Simulation summary

We ran PBEsol on r²SCAN geometries on the recoil ejection of Hf from the surface of amorphous HfO2 with 2 F substituted for each O at 0.8 per nm², from the bare surface (kick along the outward normal to Hf, 5 Hf-O and 1 Hf-F bonds to the surface, 1.08 Å below the highest atom, 1.19 nm² cell at 0 K) (remark: not checked against measurements; a learned potential made the glass) and found that its neutral Hf removal energy at frozen geometry is 24.88 eV.